{"formula": "Ni-Rh-Pt compound Ni2Rh3Pt3", "sg": "#47", "xc": "DFT (r2SCAN)", "Fermi-level density of states g(E_F) in the presence of SOC [per eV per atom]": 1.06, "E_coh (SOC) [eV atom⁻¹]": 5.10}
{"formula": "Ru-Ga-Al compound Ru3Ga2Al", "sg": "#65", "xc": "DFT (r2SCAN)", "volume per atom [Å³ per atom]": 13}